Calculations on Ir2BaSi2 in No. 14 (r2SCAN-optimized geometry with lattice parameters b < c < a) with r2SCAN + Boltzmann transport with a constant mean free path (remark: not checked against measurements) yield a transverse Lorentz-force magnetoresistance Δρ/ρ (mean over three axes, B × MFP = 100 T nm) of 1.7 %, a transverse Lorentz-force magnetoresistance Δρ/ρ (mean over three axes, B × MFP = 1000 T nm) of 55 %, an orbital magnetoresistance with field parallel to current (average of three axes, B times mean free path = 100 T nm) of 0.84 % and an orbital magnetoresistance with field parallel to current (average of three axes, B times mean free path = 1000 T nm) of 17 %.
With PBEsol + Boltzmann transport with a constant mean free path, we obtain for AlNi2Lu2 in No. 71 (r²SCAN geometry, a < b < c setting) (remark: not checked against measurements) a transverse Lorentz-force magnetoresistance Δρ/ρ (mean over three axes, B × MFP = 100 T nm) of 1.8 %, a transverse Lorentz-force magnetoresistance Δρ/ρ (mean over three axes, B × MFP = 1000 T nm) of 43 %, an orbital magnetoresistance with field parallel to current (average of three axes, B times mean free path = 100 T nm) of 0.99 % and an orbital magnetoresistance with field parallel to current (average of three axes, B times mean free path = 1000 T nm) of 20 %.
With PBEsol + Boltzmann transport with a constant mean free path, we obtain for Cu5Ca in No. 191 (structure optimized with r2SCAN) (remark: not checked against measurements) a transverse Lorentz-force magnetoresistance Δρ/ρ (mean over three axes, B × MFP = 100 T nm) of 3.1 %, a transverse Lorentz-force magnetoresistance Δρ/ρ (mean over three axes, B × MFP = 1000 T nm) of 56 %, an orbital magnetoresistance with field parallel to current (average of three axes, B times mean free path = 100 T nm) of 1.5 % and an orbital magnetoresistance with field parallel to current (average of three axes, B times mean free path = 1000 T nm) of 23 %.
Calculations on Pb3La4 in No. 220 (structure optimized with r2SCAN) with HSE06 + Boltzmann transport with a constant mean free path (remark: not checked against measurements; its Fermi surface is small, so slight doping could change this greatly; it has a gap, or nearly one, in some functional, so may be no metal) yield a transverse Lorentz-force magnetoresistance Δρ/ρ (mean over three axes, B × MFP = 100 T nm) of 11 %, a transverse Lorentz-force magnetoresistance Δρ/ρ (mean over three axes, B × MFP = 1000 T nm) of 360 %, an orbital magnetoresistance with field parallel to current (average of three axes, B times mean free path = 100 T nm) of 1.4 % and an orbital magnetoresistance with field parallel to current (average of three axes, B times mean free path = 1000 T nm) of 9.6 %.